When GaPtCa (11-20) (space group P-6m2, #187) (thickness t = 8.6 Å) is calculated with HSE06, the work function is 3.66 eV.

We ran optPBE-vdW on a (110) film of ScRu2Bi (about 9 Å thick, with Os for the outermost Ru) and found that its work function is 4.17 eV.

We ran r2SCAN on Pb6S5 (110) (space group C2/m, #12) (thickness t = 17.6 Å) and found that its work function is 3.03 eV.

When Hg2U (11-20) (space group P6/mmm, #191) (thickness t = 7.6 Å) is calculated with PBEsol, the work function is 3.99 eV.

When AlGa2Ni3 (11-20) (space group P-3m1, #164) (thickness t = 8.1 Å) is calculated with BLYP, the work function is 4.37 eV.

When the (010) surface of FeIr5 (space group Cm) (4.1 Å film) is calculated with PBEsol, the work function is 5.05 eV.

We ran vdW-DF-cx on a two-dimensional crystal of PbLu2Cl2 (space group R-3m, #166) (layer count 3) and found that its work function is 3.39 eV.

When Co5IrSc6 (010) (space group Cmmm, #65) (thickness t = 19.7 Å) is calculated with r2SCAN, the work function is 4.03 eV.

We ran TM on a (001) film of Hf2CoNi6 (about 12 Å thick (on the ordered crystal's own axes)) and found that its work function is 4.98 eV.

We ran vdW-DF-C09 on the (101) surface of Zr4Mn (space group I4/m) (8.9 Å film) and found that its work function is 2.68 eV.

We ran r2SCAN on Ti5C4O (001) (space group Immm, #71) (thickness t = 7.6 Å) and found that its work function is 3.56 eV.

When ordered RuGe0.5Si0.5 (110) (space group Fm-3m, #225) (thickness t = 8.4 Å) is calculated with HSEsol, the work function is 4.94 eV.

We ran r2SCAN on GaInPt4Y2 (10-10) (space group P-3m1, #164) (thickness t = 7.7 Å) and found that its work function is 3.83 eV.

We ran r2SCAN on MoGeSi (110) (space group P4/mmm, #123) (thickness t = 4.6 Å) and found that its work function is 4.46 eV.

When BiLuO2 (11-20) (space group R-3m, #166) (thickness t = 6.8 Å) is calculated with PBEsol (remark: doubtful), the work function is 2.86 eV.

When Sn6In5 (110) (space group C2/m, #12) (thickness t = 5.4 Å) is calculated with LDA, the work function is 4.48 eV.

When CoRu5Nb4 (010) (space group C2/m, #12) (thickness t = 8.4 Å) is calculated with PBEsol, the work function is 4.60 eV.

When the (001) surface of FeAlGe (space group P4/nmm) (5.5 Å film) is calculated with AM05, the work function is 3.79 eV.

When CuHfSc (110) (space group I4mm, #107) (thickness t = 11.1 Å) is calculated with r²SCAN+SOC, the work function is 3.42 eV.

We ran PBEsol on a (110)-cut slab of CrMo (thickness ~10 Å, W replacing the outermost Cr atoms) and found that its work function is 5.04 eV.

When Al3Cr2 (001) (space group P4132, #213) (thickness t = 11.3 Å) is calculated with rev-vdW-DF2 (remark: doubtful), the work function is 4.46 eV.

When the (110) surface of OsRuP4 (space group P2/m) (12.6 Å film) is calculated with HLE17, the work function is 5.85 eV.

When the (10-11) surface of Ir4Ni (space group R-3m) (9.3 Å film) is calculated with SCAN+rVV10, the work function is 5.41 eV.

We ran r²SCAN+rVV10 on Pb2Ti6O (10-10) (space group P-3m1, #164) (thickness t = 20.6 Å) and found that its work function is 4.15 eV.

When a two-dimensional crystal of HfSbTe4 (space group C2/m, #12) (layer count 2) is calculated with HSE06+D3(BJ), the work function is 5.36 eV.

We ran PBEsol on NbTaV2O8 (010) (space group Immm, #71) (thickness t = 9.8 Å) and found that its work function is 4.33 eV.

When PdPtZrMg (110) (space group F-43m, #216) (thickness t = 9.2 Å) is calculated with r2SCAN, the work function is 3.99 eV.

When the (11-20) surface of Ti2CSb (space group R-3m) (9.6 Å film) is calculated with r2SCAN, the work function is 4.02 eV.

When the (001) surface of Hf2Ni3Cu4 (space group C2/m) (12.0 Å film) is calculated with PBEsol, the work function is 4.84 eV.

We ran LDA on the (110) surface of B2 TiRu (space group Pm-3m) (12.9 Å film) and found that its work function is 4.38 eV.

When PtMo2C (10-10) (space group P-3m1, #164) (thickness t = 7.5 Å) is calculated with HSE06, the work function is 4.25 eV.

We ran r2SCAN on a (110) film of Mg2Sc3Ni2 (about 11 Å thick (on the ordered crystal's own axes)) (remark: doubtful) and found that its work function is 3.64 eV.